r²SCAN run on RuNiW [No. 11] finished: density = 14.32 g/cm^3, cohesive energy E_c = 6.29 eV per atom, density of states at the Fermi energy = 0.701 per eV per atom
r²SCAN+rVV10 run on Ga2Ge3Bi5 [No. 6] finished: density = 8.08 g/cm^3, decomposition energy (negative if stable) = 45 meV/atom, cohesive energy E_c = 3.05 eV per atom, density of states at the Fermi energy = 0.13 per eV per atom
r²SCAN+rVV10 run on Bi4GaIn3 [No. 215] finished: density = 7.17 g/cm^3, decomposition energy (negative if stable) = 10 meV/atom, cohesive energy E_c = 2.66 eV per atom, density of states at the Fermi energy = 0.04 per eV per atom
r²SCAN run on Al2Ge [Cmcm] finished: density = 3.73 g/cm^3, decomposition energy (negative if stable) = 30 meV/atom, cohesive energy E_c = 3.66 eV per atom, density of states at the Fermi energy = 0.28 per eV per atom
r²SCAN run on Ti2CoN2 [No. 129] finished: density = 6.10 g/cm^3, decomposition energy (negative if stable) = 62 meV/atom, cohesive energy E_c = 6.23 eV per atom, density of states at the Fermi energy = 0.36 per eV per atom
r²SCAN run on InYBa3Sb4 [No. 14], NSP calculation finished: density = 5.21 g/cm^3, cohesive energy E_c = 3.64 eV per atom
r²SCAN+rVV10 run on Mg3NiSb [P21/m] finished: density = 4.13 g/cm^3, decomposition energy (negative if stable) = 99 meV/atom, cohesive energy E_c = 2.83 eV per atom, density of states at the Fermi energy = 0.37 per eV per atom
r²SCAN run on alabandite (manganous sulfide) finished: density = 4.19 g/cm^3, cohesive energy E_c = 4.17 eV per atom [lab value: density = 4 g/cm³ (α, cubic, 298 K), cohesive energy = 185 kcal/mol, or 4.01 eV per atom (six-coordinate structure)]
r²SCAN+rVV10 run on SnGeO [No. 186] finished: density = 4.44 g/cm^3, decomposition energy (negative if stable) = 421 meV/atom, cohesive energy E_c = 4.01 eV per atom, density of states at the Fermi energy = 0.10 per eV per atom
r²SCAN run on Ru4B [No. 194] finished: density = 11.19 g/cm^3, decomposition energy (negative if stable) = 236 meV/atom, cohesive energy E_c = 6.18 eV per atom, density of states at the Fermi energy = 0.72 per eV per atom
r²SCAN run on SnMg4B2 [No. 12] finished: density = 3.28 g/cm^3, decomposition energy (negative if stable) = 96 meV/atom, cohesive energy E_c = 3.31 eV per atom, density of states at the Fermi energy = 0.30 per eV per atom
r²SCAN run on SnTiBaO5 [No. 160], NSP calculation finished: density = 6.26 g/cm^3, cohesive energy E_c = 5.78 eV per atom
r²SCAN+U run on Mn3ClF5 [No. 65] finished: density = 3.79 g/cm^3, decomposition energy (negative if stable) = 37 meV/atom
r²SCAN+rVV10 run on Be2CON2 [No. 166] finished: density = 2.58 g/cm^3, decomposition energy (negative if stable) = 47 meV/atom, cohesive energy E_c = 6.05 eV per atom
r²SCAN+rVV10 run on CrC [P63/mmc] finished: density = 6.18 g/cm^3, cohesive energy E_c = 5.70 eV per atom, density of states at the Fermi energy = 0.31 per eV per atom
r²SCAN run on AgRu2Ge [No. 1] finished: density = 10.61 g/cm^3, decomposition energy (negative if stable) = 73 meV/atom, cohesive energy E_c = 4.90 eV per atom, density of states at the Fermi energy = 0.49 per eV per atom
r²SCAN run on GaLa2Si [No. 11] finished: density = 5.78 g/cm^3, decomposition energy (negative if stable) = -16 meV/atom, cohesive energy E_c = 4.63 eV per atom, density of states at the Fermi energy = 0.46 per eV per atom
r²SCAN run on PtMn2N [No. 194] finished: density = 10.98 g/cm^3, cohesive energy E_c = 4.83 eV per atom, density of states at the Fermi energy = 0.419 per eV per atom
r²SCAN run on SnSr3OS4 [No. 217] finished: density = 3.84 g/cm^3, decomposition energy (negative if stable) = 56 meV/atom, cohesive energy E_c = 4.58 eV per atom
r²SCAN run on Ti2HfN4 [No. 15] finished: density = 6.81 g/cm^3, decomposition energy (negative if stable) = 81 meV/atom, cohesive energy E_c = 6.66 eV per atom
r²SCAN run on Co4Fe4MnTi3Si4 [No. 225] finished: density = 7.09 g/cm^3, decomposition energy (negative if stable) = 54 meV/atom, cohesive energy E_c = 5.10 eV per atom, density of states at the Fermi energy = 0.52 per eV per atom
r²SCAN run on IrReB2 [No. 187], NSP calculation finished: density = 15.73 g/cm^3, cohesive energy E_c = 7.02 eV per atom, density of states at the Fermi energy = 0.374 per eV per atom
GGA-PBEsol run on CrTiAs [No. 189] finished: density = 7.11 g/cm^3, decomposition energy (negative if stable) = -2 meV/atom, density of states at the Fermi energy = 0.56 per eV per atom
r²SCAN run on Sn4Si [No. 164] finished: density = 5.34 g/cm^3, decomposition energy (negative if stable) = 288 meV/atom, cohesive energy E_c = 3.25 eV per atom, density of states at the Fermi energy = 0.29 per eV per atom